- BaZn$_{2}$Si$_{2}$O$_{7}$ (110) in Cmcm, no. 63, terminated by 2 O over Si: r²SCAN calculated gap at face 3.51 eV